fergusonite LuNbO4 (C2/c), +2% biaxial strain in the (001) plane
functional: r2SCAN
total energy per atom referenced to zero strain: 5.004 meV per atom
mean biaxial stress (tension positive): 2.973 GPa

ordered Mg0.5Zn0.5O (Cmmm), (001)-plane biaxial strain: +1%
functional: PBEsol+D3(BJ)+U
total energy per atom referenced to zero strain: 0.759 meV per atom
mean biaxial stress (tension positive): 1.322 GPa

SnSi2Ge3 (Cm), (001)-plane biaxial strain: -1%
functional: PBEsol
total energy per atom referenced to zero strain: 2.102 meV per atom
mean biaxial stress (tension positive): -1.452 GPa

Li2AlGaI8 (C2), -1.5% uniaxial deformation along [001]
functional: PBEsol
total energy per atom referenced to zero strain: 0.147 meV per atom
σ_uniaxial (tensile > 0): -0.082 GPa

InGa6P7 (R3m), (0001)-plane biaxial strain: +1%
functional: GFN1-xTB (tight binding)
total energy per atom referenced to zero strain: 2.070 meV per atom
mean biaxial stress (tension positive): 1.427 GPa

Mg3V2O8 (Cmce), (001)-plane biaxial strain: -0.5%
functional: GAM
total energy per atom referenced to zero strain: 0.361 meV per atom
mean biaxial stress (tension positive): -1.031 GPa

Ag2B2TeS2Se (C2), (001)-plane biaxial strain: +2.4%
functional: PBEsol
total energy per atom referenced to zero strain: 6.570 meV per atom
mean biaxial stress (tension positive): 2.362 GPa

TiAl3-type TaNi3, (100)-plane biaxial strain: -2.4%
functional: PET-OMat-S (machine-learned potential)
total energy per atom referenced to zero strain: 12.07 meV per atom
mean biaxial stress (tension positive): -6.847 GPa

SrPb3S4 (R-3m), +0.5% uniaxial deformation along [1-100]
functional: mBEEF
total energy per atom referenced to zero strain: 0.113 meV per atom
σ_uniaxial (tensile > 0): 0.347 GPa

GaAl2P2As (P3m1), +2% uniaxial deformation along [11-20]
functional: PBEsol+D3(BJ)
total energy per atom referenced to zero strain: 2.988 meV per atom
σ_uniaxial (tensile > 0): 2.311 GPa

GaAl2BN4 (I-42m), -1% biaxial strain in the (001) plane
functional: vdW-DF2
total energy per atom referenced to zero strain: 2.251 meV per atom
mean biaxial stress (tension positive): -3.566 GPa

rock-salt ZnO (Fm-3m), -1% uniaxial strain along [111]
functional: PBEsol+D4
total energy per atom referenced to zero strain: 0.669 meV per atom
σ_uniaxial (tensile > 0): -2.220 GPa

h-BN (P63/mmc), +3% shear strain between [0001] and [1-100]
functional: r²SCAN+rVV10
total energy per atom referenced to zero strain: 0.150 meV per atom
shear stress component: 0.181 GPa

zincblende BeSe, (111)-plane biaxial strain: -1.2%
functional: r2SCAN
total energy per atom referenced to zero strain: 3.183 meV per atom
mean biaxial stress (tension positive): -2.444 GPa

pyrite-type SnO2, +1% uniaxial deformation along [111]
functional: rigid-ion Morse (force field)
total energy per atom referenced to zero strain: 1.055 meV per atom
σ_uniaxial (tensile > 0): 3.043 GPa

ZnSnSb2 (I-42d), (001)-plane biaxial strain: +3.6%
functional: r2SCAN
total energy per atom referenced to zero strain: 16.95 meV per atom
mean biaxial stress (tension positive): 2.292 GPa

1T-TiS2 (P-3m1), +2.25% shear strain between [11-20] and [1-100]
functional: SCAN+rVV10
total energy per atom referenced to zero strain: 2.164 meV per atom
shear stress component: 1.571 GPa

Sc3InN4 (Pm-3m), -3% uniaxial strain along [111]
functional: r2SCAN
total energy per atom referenced to zero strain: 12.92 meV per atom
σ_uniaxial (tensile > 0): -11.24 GPa

AgCuHgGeSe4 (I-4), -1% biaxial strain in the (100) plane
functional: r2SCAN
total energy per atom referenced to zero strain: 0.805 meV per atom
mean biaxial stress (tension positive): -0.534 GPa

AuIn3As2Te2 (P-4m2), applied [110]–[001] shear of +4.5%
functional: r2SCAN
total energy per atom referenced to zero strain: 5.343 meV per atom
shear stress component: 1.234 GPa

In4Sb3Bi (P-43m), (001)-plane biaxial strain: +4.5%
functional: PBEsol
total energy per atom referenced to zero strain: 21.20 meV per atom
mean biaxial stress (tension positive): 2.079 GPa

CsTlIn2I4 (P2/m), +1% uniaxial deformation along [010]
functional: r2SCAN
total energy per atom referenced to zero strain: 0.111 meV per atom
σ_uniaxial (tensile > 0): 0.077 GPa

rock-salt CaO (Fm-3m), +1.6% uniaxial strain along [110], other dimensions held
functional: rev-vdW-DF2
total energy per atom referenced to zero strain: 2.323 meV per atom
σ_uniaxial (tensile > 0): 3.275 GPa

Cs2HgGeSe4 (I-42m), -1.2% uniaxial deformation along [110]
functional: r2SCAN
total energy per atom referenced to zero strain: 0.245 meV per atom
σ_uniaxial (tensile > 0): -0.196 GPa